Bi2 S3 Sb2 Te3 (space group No. 6)
functional: DFT-LDA
remark: doubtful: it includes the strain energy of another functional's geometry
formation energy: -0.3 eV per atom